Relaxed structures from a DFT study of IrCl(CO) adsorbed on Si-terminated IrSi(011) (axes b < a < c) precovered with 2.5 Cl per nm²

They can include metastable forms and reference structures, such as a clean host or a free molecule. Learned potentials proposed many of the starting structures, and made any amorphous part.

A slab (CCl5Ir49OSi48), relaxed in rev-vdW-DF2 with the first 48 atoms held:
104
Lattice="13.176 0 0 -5.5698 11.9409 0 0 0 25" pbc="T T F"
Si 6.923 2.416 6
Si -0.296 2.818 6
Si 2.237 5.401 6
Si 8.194 5.803 6
Si -2.449 8.386 6
Si 3.507 8.788 6
Si 6.04 11.371 6
Si -1.179 11.774 6
Ir 0.398 0.6 6.788
Ir 4.62 2.107 6.788
Ir 8.888 3.585 6.788
Ir -0.066 5.092 6.788
Ir 4.201 6.571 6.788
Ir 8.423 8.078 6.788
Ir -0.485 9.556 6.788
Ir 3.737 11.063 6.788
Ir 6.696 0.194 7.05
Ir 10.963 1.672 7.05
Ir 2.009 3.179 7.05
Ir 6.277 4.657 7.05
Ir -2.677 6.164 7.05
Ir 1.59 7.643 7.05
Ir 5.812 9.15 7.05
Ir -3.096 10.628 7.05
Si 2.703 0.961 7.837
Si 8.66 1.364 7.837
Si 11.193 3.947 7.837
Si 3.973 4.349 7.837
Si 6.506 6.932 7.837
Si -0.713 7.334 7.837
Si 1.82 9.917 7.837
Si 7.777 10.319 7.837
Si 12.434 0.724 8.916
Si 5.215 1.126 8.916
Si 7.747 3.709 8.916
Si 0.528 4.111 8.916
Si 3.061 6.694 8.916
Si 9.018 7.096 8.916
Si -1.625 9.68 8.916
Si 4.331 10.082 8.916
Ir 10.131 0.415 9.704
Ir 1.222 1.894 9.704
Ir 5.444 3.401 9.704
Ir 9.712 4.879 9.704
Ir 0.758 6.386 9.704
Ir 5.025 7.864 9.704
Ir -3.929 9.371 9.704
Ir 0.339 10.849 9.704
Ir 7.516 1.495 9.886
Ir -1.371 2.971 9.908
Ir 2.846 4.5 9.898
Ir 7.11 5.957 9.91
Ir -1.857 7.476 9.878
Ir 2.418 8.93 9.91
Ir 6.64 10.459 9.908
Ir -2.253 11.925 9.894
Si 3.511 2.273 10.72
Si 9.501 2.648 10.731
Si -1.178 5.259 10.71
Si 7.318 8.245 10.724
Si 0.123 8.622 10.741
Si 2.637 11.205 10.746
Si -4.54 11.598 10.727
Si 4.816 5.638 10.791
Si 3.872 8.076 11.805
Si 0.14 2.102 11.925
Si 6.133 2.493 11.883
Si 8.616 5.083 11.912
Si 1.441 5.495 11.871
Si -3.258 8.504 11.923
Si -0.746 11.065 11.915
Si 5.228 11.442 11.875
Ir 6.87 0.281 12.516
Ir 10.972 1.837 12.539
Ir 2.173 3.274 12.514
Ir -2.515 6.263 12.497
Ir 5.923 9.222 12.489
Ir -3.09 10.825 12.542
Ir 6.27 4.828 12.621
Ir 1.576 7.824 12.636
Ir -0.506 4.302 12.74
Ir 8.014 7.295 12.735
Ir 7.479 11.801 12.73
Ir 4.176 1.311 12.753
Ir 8.379 2.872 12.77
Ir 3.624 5.867 12.838
Ir -0.999 8.854 12.772
Ir 3.287 10.294 12.881
Si 9.091 0.644 13.438
Si 4.395 3.588 13.414
Si -0.313 6.585 13.427
Si 1.853 1.031 13.594
Si 10.366 4.033 13.584
Si 5.853 6.962 13.619
Si 8.16 9.59 13.588
Si 0.955 10.041 13.652
Ir 3.979 8.061 14.372
Cl 1.701 1.266 15.648
Cl 3.007 6.288 15.599
Cl 10.248 4.203 15.652
C 4.421 9.324 15.68
Cl 8.34 9.503 15.656
Cl 0.683 10.257 15.702
O 4.732 10.085 16.49

A slab (CCl5Ir49OSi48), relaxed in rev-vdW-DF2 with the first 48 atoms held:
104
Lattice="13.176 0 0 -5.5698 11.9409 0 0 0 25" pbc="T T F"
Si 6.923 2.416 6
Si -0.296 2.818 6
Si 2.237 5.401 6
Si 8.194 5.803 6
Si -2.449 8.386 6
Si 3.507 8.788 6
Si 6.04 11.371 6
Si -1.179 11.774 6
Ir 0.398 0.6 6.788
Ir 4.62 2.107 6.788
Ir 8.888 3.585 6.788
Ir -0.066 5.092 6.788
Ir 4.201 6.571 6.788
Ir 8.423 8.078 6.788
Ir -0.485 9.556 6.788
Ir 3.737 11.063 6.788
Ir 6.696 0.194 7.05
Ir 10.963 1.672 7.05
Ir 2.009 3.179 7.05
Ir 6.277 4.657 7.05
Ir -2.677 6.164 7.05
Ir 1.59 7.643 7.05
Ir 5.812 9.15 7.05
Ir -3.096 10.628 7.05
Si 2.703 0.961 7.837
Si 8.66 1.364 7.837
Si 11.193 3.947 7.837
Si 3.973 4.349 7.837
Si 6.506 6.932 7.837
Si -0.713 7.334 7.837
Si 1.82 9.917 7.837
Si 7.777 10.319 7.837
Si 12.434 0.724 8.916
Si 5.215 1.126 8.916
Si 7.747 3.709 8.916
Si 0.528 4.111 8.916
Si 3.061 6.694 8.916
Si 9.018 7.096 8.916
Si -1.625 9.68 8.916
Si 4.331 10.082 8.916
Ir 10.131 0.415 9.704
Ir 1.222 1.894 9.704
Ir 5.444 3.401 9.704
Ir 9.712 4.879 9.704
Ir 0.758 6.386 9.704
Ir 5.025 7.864 9.704
Ir -3.929 9.371 9.704
Ir 0.339 10.849 9.704
Ir 7.512 1.499 9.903
Ir -1.376 2.964 9.88
Ir 2.821 4.478 9.899
Ir 7.112 5.951 9.892
Ir -1.862 7.459 9.901
Ir 2.427 8.932 9.88
Ir 6.633 10.466 9.903
Ir -2.251 11.93 9.878
Si 3.5 2.273 10.729
Si 9.499 2.644 10.7
Si -1.172 5.244 10.726
Si 4.813 5.623 10.715
Si 7.309 8.231 10.721
Si 0.125 8.609 10.713
Si 2.622 11.219 10.719
Si -4.558 11.619 10.665
Si 0.109 2.087 11.891
Si 6.074 2.474 11.922
Si 8.573 5.078 11.884
Si 1.394 5.446 11.917
Si 3.909 8.043 11.925
Si -3.285 8.393 11.898
Si -0.795 11.05 11.863
Si 5.177 11.415 11.904
Ir -3.112 10.718 12.378
Ir 6.826 0.238 12.534
Ir 10.963 1.813 12.483
Ir 6.257 4.811 12.504
Ir -2.54 6.193 12.543
Ir 1.585 7.786 12.502
Ir 5.943 9.187 12.497
Ir 2.147 3.218 12.568
Ir 4.16 1.293 12.735
Ir 8.342 2.809 12.732
Ir 3.658 5.793 12.729
Ir -1.02 8.782 12.747
Ir 3.279 10.255 12.743
Ir 7.457 11.751 12.713
Ir -0.515 4.286 12.755
Ir 7.948 7.255 12.766
Si 10.325 3.967 13.407
Si 0.95 9.959 13.406
Si 1.824 1.024 13.495
Si 8.131 9.533 13.503
Si 9.062 0.601 13.584
Si 4.375 3.588 13.608
Si -0.301 6.572 13.598
Si 5.626 6.959 13.604
Ir -3.996 11.094 14.92
Cl 9.31 0.549 15.643
Cl 4.587 3.487 15.666
Cl -0.067 6.504 15.658
Cl 5.49 7.179 15.661
Cl -2.281 10.096 16.062
C -5.121 11.576 16.338
O 7.281 11.892 17.133

A slab (CCl5Ir49OSi48), relaxed in rev-vdW-DF2 with the first 48 atoms held:
104
Lattice="13.176 0 0 -5.5698 11.9409 0 0 0 25" pbc="T T F"
Si 6.923 2.416 6
Si -0.296 2.818 6
Si 2.237 5.401 6
Si 8.194 5.803 6
Si -2.449 8.386 6
Si 3.507 8.788 6
Si 6.04 11.371 6
Si -1.179 11.774 6
Ir 0.398 0.6 6.788
Ir 4.62 2.107 6.788
Ir 8.888 3.585 6.788
Ir -0.066 5.092 6.788
Ir 4.201 6.571 6.788
Ir 8.423 8.078 6.788
Ir -0.485 9.556 6.788
Ir 3.737 11.063 6.788
Ir 6.696 0.194 7.05
Ir 10.963 1.672 7.05
Ir 2.009 3.179 7.05
Ir 6.277 4.657 7.05
Ir -2.677 6.164 7.05
Ir 1.59 7.643 7.05
Ir 5.812 9.15 7.05
Ir -3.096 10.628 7.05
Si 2.703 0.961 7.837
Si 8.66 1.364 7.837
Si 11.193 3.947 7.837
Si 3.973 4.349 7.837
Si 6.506 6.932 7.837
Si -0.713 7.334 7.837
Si 1.82 9.917 7.837
Si 7.777 10.319 7.837
Si 12.434 0.724 8.916
Si 5.215 1.126 8.916
Si 7.747 3.709 8.916
Si 0.528 4.111 8.916
Si 3.061 6.694 8.916
Si 9.018 7.096 8.916
Si -1.625 9.68 8.916
Si 4.331 10.082 8.916
Ir 10.131 0.415 9.704
Ir 1.222 1.894 9.704
Ir 5.444 3.401 9.704
Ir 9.712 4.879 9.704
Ir 0.758 6.386 9.704
Ir 5.025 7.864 9.704
Ir -3.929 9.371 9.704
Ir 0.339 10.849 9.704
Ir 7.522 1.506 9.89
Ir -1.368 2.981 9.913
Ir 2.846 4.498 9.903
Ir 7.106 5.958 9.898
Ir -1.853 7.477 9.898
Ir 2.421 8.933 9.907
Ir 6.643 10.46 9.912
Ir -2.255 11.922 9.887
Si 3.502 2.277 10.733
Si 9.505 2.648 10.734
Si -1.17 5.262 10.734
Si 7.314 8.245 10.74
Si 0.128 8.628 10.738
Si 2.637 11.212 10.739
Si -4.542 11.603 10.734
Si 4.81 5.633 10.808
Si 3.89 8.08 11.805
Si 0.168 2.132 11.934
Si 6.104 2.543 11.919
Si 8.595 5.131 11.872
Si 1.469 5.501 11.869
Si -3.258 8.515 11.93
Si -0.749 11.083 11.909
Si 5.242 11.456 11.871
Ir 6.865 0.308 12.503
Ir 5.92 9.24 12.509
Ir -3.086 10.84 12.543
Ir 10.992 1.85 12.563
Ir 2.204 3.286 12.555
Ir 6.289 4.867 12.601
Ir -2.515 6.27 12.559
Ir 1.595 7.85 12.613
Ir 4.191 1.333 12.738
Ir 7.486 11.823 12.741
Ir 8.375 2.889 12.793
Ir -0.467 4.34 12.787
Ir 8.015 7.325 12.763
Ir -0.994 8.869 12.769
Ir 3.638 5.86 12.873
Ir 3.288 10.317 12.873
Si 9.089 0.656 13.421
Si 10.362 4.05 13.388
Si -0.277 6.626 13.42
Si 1.875 1.048 13.604
Si 4.429 3.598 13.633
Si 8.165 9.617 13.597
Si 0.959 10.067 13.64
Si 5.854 6.963 13.654
Ir 3.978 8.092 14.368
Cl 2.869 6.378 15.546
Cl 1.684 1.237 15.658
Cl 4.754 3.39 15.671
C 4.418 9.365 15.665
Cl 8.344 9.53 15.667
Cl 0.685 10.279 15.69
O 4.729 10.133 16.468

A slab (CCl5Ir49OSi48), relaxed in rev-vdW-DF2 with the first 48 atoms held:
104
Lattice="13.176 0 0 -5.5698 11.9409 0 0 0 25" pbc="T T F"
Si 6.923 2.416 6
Si -0.296 2.818 6
Si 2.237 5.401 6
Si 8.194 5.803 6
Si -2.449 8.386 6
Si 3.507 8.788 6
Si 6.04 11.371 6
Si -1.179 11.774 6
Ir 0.398 0.6 6.788
Ir 4.62 2.107 6.788
Ir 8.888 3.585 6.788
Ir -0.066 5.092 6.788
Ir 4.201 6.571 6.788
Ir 8.423 8.078 6.788
Ir -0.485 9.556 6.788
Ir 3.737 11.063 6.788
Ir 6.696 0.194 7.05
Ir 10.963 1.672 7.05
Ir 2.009 3.179 7.05
Ir 6.277 4.657 7.05
Ir -2.677 6.164 7.05
Ir 1.59 7.643 7.05
Ir 5.812 9.15 7.05
Ir -3.096 10.628 7.05
Si 2.703 0.961 7.837
Si 8.66 1.364 7.837
Si 11.193 3.947 7.837
Si 3.973 4.349 7.837
Si 6.506 6.932 7.837
Si -0.713 7.334 7.837
Si 1.82 9.917 7.837
Si 7.777 10.319 7.837
Si 12.434 0.724 8.916
Si 5.215 1.126 8.916
Si 7.747 3.709 8.916
Si 0.528 4.111 8.916
Si 3.061 6.694 8.916
Si 9.018 7.096 8.916
Si -1.625 9.68 8.916
Si 4.331 10.082 8.916
Ir 10.131 0.415 9.704
Ir 1.222 1.894 9.704
Ir 5.444 3.401 9.704
Ir 9.712 4.879 9.704
Ir 0.758 6.386 9.704
Ir 5.025 7.864 9.704
Ir -3.929 9.371 9.704
Ir 0.339 10.849 9.704
Ir 7.517 1.502 9.898
Ir -1.382 2.966 9.895
Ir 2.828 4.485 9.931
Ir 7.121 5.952 9.884
Ir -1.855 7.471 9.892
Ir 2.425 8.939 9.888
Ir 6.662 10.488 9.941
Ir -2.255 11.938 9.9
Si 9.497 2.65 10.73
Si -1.179 5.247 10.74
Si 4.833 5.628 10.716
Si 7.322 8.235 10.722
Si 0.123 8.617 10.723
Si 2.618 11.225 10.725
Si 3.476 2.29 10.772
Si -4.524 11.611 10.753
Si 0.084 2.142 11.746
Si 6.118 2.518 11.914
Si 8.636 5.098 11.934
Si 1.391 5.474 11.937
Si 3.891 8.088 11.89
Si -3.285 8.472 11.92
Si -0.801 11.076 11.875
Si 5.161 11.439 11.878
Ir 6.83 0.271 12.528
Ir 6.301 4.843 12.521
Ir -2.494 6.242 12.52
Ir 1.581 7.818 12.514
Ir 5.95 9.201 12.522
Ir 10.974 1.824 12.567
Ir -3.13 10.823 12.566
Ir 2.094 3.275 12.693
Ir 3.663 5.813 12.731
Ir 7.357 11.786 12.723
Ir 4.204 1.345 12.765
Ir 8.377 2.846 12.751
Ir 8 7.308 12.752
Ir -1.036 8.822 12.76
Ir 3.29 10.295 12.759
Ir -0.522 4.32 12.853
Si 5.644 7.001 13.399
Si 0.949 9.988 13.403
Si 9.048 0.632 13.62
Si 4.401 3.625 13.593
Si -0.304 6.621 13.618
Si 8.172 9.601 13.61
Si 10.326 4.025 13.652
Si 2.111 0.89 13.76
Ir 0.204 2.027 14.237
Cl 9.143 0.53 15.69
Cl 4.62 3.617 15.661
Cl 10.044 4.242 15.695
Cl -0.095 6.618 15.683
Cl 8.261 9.56 15.687
C -0.464 1.288 15.826
O 12.362 0.839 16.83

A slab (Cl4Ir48Si48), relaxed in rev-vdW-DF2 with the first 48 atoms held:
100
Lattice="13.176 0 0 -5.5698 11.9409 0 0 0 25" pbc="T T F"
Si 6.923 2.416 6
Si -0.296 2.818 6
Si 2.237 5.401 6
Si 8.194 5.803 6
Si -2.449 8.386 6
Si 3.507 8.788 6
Si 6.04 11.371 6
Si -1.179 11.774 6
Ir 0.398 0.6 6.788
Ir 4.62 2.107 6.788
Ir 8.888 3.585 6.788
Ir -0.066 5.092 6.788
Ir 4.201 6.571 6.788
Ir 8.423 8.078 6.788
Ir -0.485 9.556 6.788
Ir 3.737 11.063 6.788
Ir 6.696 0.194 7.05
Ir 10.963 1.672 7.05
Ir 2.009 3.179 7.05
Ir 6.277 4.657 7.05
Ir -2.677 6.164 7.05
Ir 1.59 7.643 7.05
Ir 5.812 9.15 7.05
Ir -3.096 10.628 7.05
Si 2.703 0.961 7.837
Si 8.66 1.364 7.837
Si 11.193 3.947 7.837
Si 3.973 4.349 7.837
Si 6.506 6.932 7.837
Si -0.713 7.334 7.837
Si 1.82 9.917 7.837
Si 7.777 10.319 7.837
Si 12.434 0.724 8.916
Si 5.215 1.126 8.916
Si 7.747 3.709 8.916
Si 0.528 4.111 8.916
Si 3.061 6.694 8.916
Si 9.018 7.096 8.916
Si -1.625 9.68 8.916
Si 4.331 10.082 8.916
Ir 10.131 0.415 9.704
Ir 1.222 1.894 9.704
Ir 5.444 3.401 9.704
Ir 9.712 4.879 9.704
Ir 0.758 6.386 9.704
Ir 5.025 7.864 9.704
Ir -3.929 9.371 9.704
Ir 0.339 10.849 9.704
Ir 7.515 1.5 9.884
Ir -1.373 2.969 9.903
Ir 2.836 4.492 9.893
Ir 7.113 5.953 9.902
Ir -1.859 7.473 9.88
Ir 2.426 8.941 9.908
Ir 6.63 10.453 9.896
Ir -2.255 11.922 9.887
Si 3.51 2.267 10.717
Si 9.501 2.651 10.731
Si -1.177 5.256 10.715
Si 4.819 5.63 10.749
Si 7.321 8.238 10.727
Si 0.128 8.619 10.733
Si 2.621 11.227 10.726
Si -4.548 11.596 10.721
Si 0.135 2.103 11.922
Si 6.137 2.499 11.887
Si 8.625 5.098 11.924
Si 1.456 5.489 11.888
Si 3.904 8.102 11.888
Si -3.267 8.491 11.919
Si -0.741 11.065 11.915
Si 5.247 11.439 11.887
Ir 6.857 0.29 12.53
Ir 10.972 1.84 12.537
Ir 2.168 3.27 12.513
Ir -2.509 6.259 12.51
Ir 5.978 9.227 12.537
Ir -3.081 10.825 12.524
Ir 6.292 4.827 12.592
Ir 1.588 7.823 12.571
Ir -0.504 4.302 12.747
Ir 7.493 11.804 12.741
Ir 4.177 1.317 12.755
Ir 8.385 2.878 12.771
Ir 3.693 5.869 12.813
Ir 8.008 7.307 12.755
Ir -1.005 8.851 12.761
Ir 3.292 10.283 12.766
Si 9.09 0.633 13.412
Si 4.392 3.599 13.403
Si -0.292 6.596 13.408
Si 5.681 7.034 13.409
Si 1.868 1.027 13.596
Si 10.372 4.029 13.59
Si 8.211 9.601 13.601
Si 0.978 10.003 13.607
Cl 1.726 1.256 15.655
Cl 10.245 4.2 15.659
Cl 8.406 9.49 15.665
Cl 0.818 10.18 15.673
